DFT results

| compound | system | theory | remark | energy difference from the wurtzite film, E − E_film(wurtzite) [meV per formula unit] |
|---|---|---|---|---|
| layered hexagonal Al0.75Sc0.25N alloyed with Ga (16.7% of the cation sublattice), flat layers imposed | Al28Sc12Ga8N48 SQS supercell, one configuration, coherent with wurtzite (0001) at -3% biaxial strain | DFT-PBEsol | not checked against measurements | 531.0 |
| layered hexagonal ZnO alloyed with Mg (66.7% of the cation sublattice), flat layers imposed | Mg32Zn16O48 SQS supercell, one configuration, coherent with wurtzite (0001) at +2% biaxial strain | DFT-PBEsol | not checked against measurements | 37.7 |
| layered hexagonal Al0.67Sc0.33N alloyed with B (8.33% of the cation sublattice), flat layers imposed | Al28Sc16B4N48 SQS supercell, one configuration, coherent with wurtzite (0001) at -1% biaxial strain | DFT-PBEsol | not checked against measurements | 192.7 |
| layered hexagonal (held flat) AlN with In on 33.3% of the cation sites | clamped to the wurtzite phase's (0001) plane at +1% biaxial strain, one quasi-random Al32In16N48 cell | DFT (LDA) | not checked against measurements | 444.7 |
| layered hexagonal GaN alloyed with Lu (8.33% of the cation sublattice), flat layers imposed | Ga44Lu4N48 SQS supercell, one configuration, coherent with wurtzite (0001) at +1% biaxial strain | DFT (LDA) | not checked against measurements | 462.7 |
| flat-layered hexagonal phase of AlN, with out-of-plane buckling not allowed | epitaxially strained to the (0001) plane of the wurtzite phase at -3% biaxial strain | HSE06 on r²SCAN+rVV10 geometries | not checked against measurements | 700.5 |
| layered hexagonal (held flat) AlN with B on 4.17% of the cation sites | clamped to the wurtzite phase's (0001) plane at +2% biaxial strain, one quasi-random Al46B2N48 cell | DFT-r2SCAN | not checked against measurements | 299.5 |
| layered hexagonal (held flat) Al0.75Sc0.25N with B on 8.33% of the cation sites | clamped to the wurtzite phase's (0001) plane at -3% biaxial strain, one quasi-random Al32Sc12B4N48 cell | DFT-PBEsol | not checked against measurements | 314.6 |
| layered hexagonal AlN alloyed with Y (16.7% of the cation sublattice), flat layers imposed | Al40Y8N48 SQS supercell, one configuration, coherent with wurtzite (0001) at 0% biaxial strain | HSE06 on r²SCAN+rVV10 geometries | not checked against measurements | 390.8 |
| layered hexagonal AlN alloyed with In (8.33% of the cation sublattice), flat layers imposed | Al44In4N48 SQS supercell, one configuration, coherent with wurtzite (0001) at -3% biaxial strain | r²SCAN+rVV10 | not checked against measurements | 731.4 |
| layered hexagonal (held flat) Al0.67Sc0.33N with Ga on 8.33% of the cation sites | clamped to the wurtzite phase's (0001) plane at +2% biaxial strain, one quasi-random Al28Sc16Ga4N48 cell | r²SCAN+rVV10 | not checked against measurements | 129.6 |
| layered hexagonal GaN alloyed with Y (8.33% of the cation sublattice), flat layers imposed | Ga44Y4N48 SQS supercell, one configuration, coherent with wurtzite (0001) at +2% biaxial strain | r²SCAN+rVV10 | not checked against measurements | 416.5 |
| AlN in the flat-layer P6_3/mmc-type hexagonal structure (planarity imposed), with Ca on 8.33% and Si on 8.33% of cation sites | Al40Ca4Si4N48 SQS supercell, one configuration, coherent with wurtzite (0001) at +1% biaxial strain | DFT (LDA) | not checked against measurements | 349.1 |
| layered hexagonal ZnO alloyed with Mg (16.7% of the cation sublattice), flat layers imposed | Zn40Mg8O48 SQS supercell, one configuration, coherent with wurtzite (0001) at 0% biaxial strain | DFT-r2SCAN | not checked against measurements | 225.6 |
| layered hexagonal Al0.75Sc0.25N alloyed with La (8.33% of the cation sublattice), flat layers imposed | Al32Sc12La4N48 SQS supercell, one configuration, coherent with wurtzite (0001) at -2% biaxial strain | DFT (LDA) | not checked against measurements | 425.7 |
| layered hexagonal ZnO alloyed with Mg (33.3% of the cation sublattice), flat layers imposed | Zn32Mg16O48 SQS supercell, one configuration, coherent with wurtzite (0001) at +1% biaxial strain | DFT (LDA) | not checked against measurements | 155.9 |
| layered hexagonal Al0.75Sc0.25N alloyed with Ga (8.33% of the cation sublattice), flat layers imposed | Al32Sc12Ga4N48 SQS supercell, one configuration, coherent with wurtzite (0001) at -3% biaxial strain | DFT (LDA) | not checked against measurements | 520.1 |
| layered hexagonal (held flat) GaN | clamped to the wurtzite phase's (0001) plane at +2% biaxial strain | DFT-r2SCAN | not checked against measurements | 486.4 |
| layered hexagonal (held flat) GaN with Sc on 8.33% of the cation sites | clamped to the wurtzite phase's (0001) plane at -2% biaxial strain, one quasi-random Ga44Sc4N48 cell | DFT (LDA) | not checked against measurements | 623.2 |
| layered hexagonal (held flat) GaN with B on 16.7% of the cation sites | clamped to the wurtzite phase's (0001) plane at +3% biaxial strain, one quasi-random Ga40B8N48 cell | DFT-r2SCAN | not checked against measurements | 356.2 |
| layered hexagonal GaN alloyed with Sc (16.7% of the cation sublattice), flat layers imposed | Ga40Sc8N48 SQS supercell, one configuration, coherent with wurtzite (0001) at +2% biaxial strain | DFT (LDA) | not checked against measurements | 337.2 |
| layered hexagonal AlN alloyed with Gd (16.7% of the cation sublattice), flat layers imposed | Al40Gd8N48 SQS supercell, one configuration, coherent with wurtzite (0001) at +3% biaxial strain | r²SCAN+rVV10 | not checked against measurements | 256.8 |
| layered hexagonal (held flat) AlN with Gd on 33.3% of the cation sites | clamped to the wurtzite phase's (0001) plane at +1% biaxial strain, one quasi-random Al32Gd16N48 cell | DFT (LDA) | not checked against measurements | 302.6 |
| layered hexagonal GaN alloyed with Gd (8.33% of the cation sublattice), flat layers imposed | Ga44Gd4N48 SQS supercell, one configuration, coherent with wurtzite (0001) at -3% biaxial strain | DFT (LDA) | not checked against measurements | 600.5 |
| layered hexagonal GaN alloyed with B (4.17% of the cation sublattice), flat layers imposed | Ga46B2N48 SQS supercell, one configuration, coherent with wurtzite (0001) at 0% biaxial strain | DFT-PBEsol | not checked against measurements | 517.1 |
| layered hexagonal Al0.75Sc0.25N alloyed with Y (8.33% of the cation sublattice), flat layers imposed | Al32Sc12Y4N48 SQS supercell, one configuration, coherent with wurtzite (0001) at +2% biaxial strain | DFT (LDA) | not checked against measurements | 115.9 |
| layered hexagonal AlN alloyed with Lu (8.33% of the cation sublattice), flat layers imposed | Al44Lu4N48 SQS supercell, one configuration, coherent with wurtzite (0001) at +3% biaxial strain | HSE06 on r²SCAN+rVV10 geometries | not checked against measurements | 200.2 |
| layered hexagonal (held flat) GaN with La on 33.3% of the cation sites | clamped to the wurtzite phase's (0001) plane at +2% biaxial strain, one quasi-random Ga32La16N48 cell | DFT (LDA) | not checked against measurements | 301.1 |
| layered hexagonal AlN alloyed with Lu (16.7% of the cation sublattice), flat layers imposed | Al40Lu8N48 SQS supercell, one configuration, coherent with wurtzite (0001) at -1% biaxial strain | r²SCAN+rVV10 | not checked against measurements | 456.0 |
| layered hexagonal AlN alloyed with Sc (50% of the cation sublattice), flat layers imposed | Al24Sc24N48 SQS supercell, one configuration, coherent with wurtzite (0001) at -1% biaxial strain | DFT-r2SCAN | not checked against measurements | 151.6 |
| AlN in the flat-layer P6_3/mmc-type hexagonal structure (planarity imposed), with Mg on 8.33% and Ti on 8.33% of cation sites | Al40Mg4Ti4N48 SQS supercell, one configuration, coherent with wurtzite (0001) at -3% biaxial strain | DFT-PBEsol | not checked against measurements | 526.2 |
| layered hexagonal GaN alloyed with Y (16.7% of the cation sublattice), flat layers imposed | Ga40Y8N48 SQS supercell, one configuration, coherent with wurtzite (0001) at -3% biaxial strain | r²SCAN+rVV10 | not checked against measurements | 550.8 |